Calculated properties

Task: estimate the r²SCAN result for the (10-2) surface of Pd3Au3Zn2Al4 (P1).
Answer: surface energy 1.19 J/m²

Q: What does a hydrogen-like model (on r2SCAN+rVV10's band mass) give for Li on Be's site in Be3TeSe2 (P3m1) (remark: a hydrogen-like estimate)?
A: The dopant acceptor level above the valence-band top is 0.11 eV and the defect's deepest level, from the nearer band edge is 0.11 eV.

Task: estimate the r²SCAN result for a neutral O vacancy in Lu4HfGe3O14 (R-3m, no. 166) (oxygen-rich environment).
Answer: formation energy 4.88 eV

Q: What does r²SCAN give for FeCo5Si2 (P4/mmm, no. 123)?
A: The volume is 10.7 Å³ per atom.